DFT results

AlNbHfC (P-3m1, no. 164), with the lattice vectors of TiNbAlC by LAK -> mean density of states in a window of roughly ±0.2 eV centred on EF 0.308 states/eV per atom
TiSSe, atomically thin sheet by PBEsol -> mean density of states in a window of roughly ±0.2 eV centred on EF 0.234 states/eV per atom
Sb2GaPAs2 (Imm2, no. 44) by PBE -> mean density of states in a window of roughly ±0.2 eV centred on EF 0.264 states/eV per atom
TiScN2 (Pmmn, no. 59), with the lattice vectors of ScInN2 by LDA (VWN) -> mean density of states in a window of roughly ±0.2 eV centred on EF 0.400 states/eV per atom
MoCrN2 (P-3m1, no. 164) by r²SCAN+SOC (remark: doubtful) -> mean density of states in a window of roughly ±0.2 eV centred on EF 0.650 states/eV per atom, avg. Fermi velocity vF 4.518 10⁵ m/s
In4Cu3 (I4/mmm, no. 139), +1.5% isotropic strain within the (100) plane by PBEsol -> mean density of states in a window of roughly ±0.2 eV centred on EF 0.367 states/eV per atom, E_strain 1.892 meV atom⁻¹, direction-averaged in-plane stress σip (positive for tension) 1.183 GPa
CoNiSi2 (Pmn21), +3% biaxial strain in the (100) plane by r2SCAN -> mean density of states in a window of roughly ±0.2 eV centred on EF 0.361 states/eV per atom
AgAl3 (P4/mmm) by PBE -> mean density of states in a window of roughly ±0.2 eV centred on EF 0.318 states/eV per atom, avg. Fermi velocity vF 11.02 10⁵ m/s
Ta3ZrSi4 (Pmm2, no. 25) by LDA -> mean density of states in a window of roughly ±0.2 eV centred on EF 0.458 states/eV per atom
TiHf2Si6 (C222) by PBEsol -> mean density of states in a window of roughly ±0.2 eV centred on EF 0.381 states/eV per atom
SnGaAg4Mn2 (R-3m, no. 166) by PBEsol -> mean density of states in a window of roughly ±0.2 eV centred on EF 0.339 states/eV per atom, degree of spin polarisation around EF -17.42 %, maximum spin magnetic moment on a single atom 3.809 μ_B
CaF2-type CoSi2 by r2SCAN -> mean density of states in a window of roughly ±0.2 eV centred on EF 0.320 states/eV per atom, avg. Fermi velocity vF 7.947 10⁵ m/s